Calculated properties

GB diffusion of Cl in the Σ5 (210)[001] symmetric tilt GB of fcc Au / RPBE (remark: the same calculation in r2SCAN missed its lab check; may depend on the cell's width) / migration barrier of the pair of substitutional Cl and a vacancy on Au sites (along [1-20]): 0.61 eV / migration barrier of the Cl interstitial or interstitialcy (along [001]): 0.49 eV / migration barrier of the Cl interstitial or interstitialcy (along [1-20]): 0.46 eV